reaction Hf(CH3)(NH2)Cp2* → Hf(CH3)Cp2* + NH2* on Hf/N-terminated HfN(100) by rev-vdW-DF2 → breaking Hf-N bond distance at the TS 3.13 Å, imaginary frequency of the transition state (magnitude, rigid slab) 199 cm⁻¹, net QTAIM charge on the adsorbate in the transition state -0.98 e, ΔZPE‡ (forward) -0.06 eV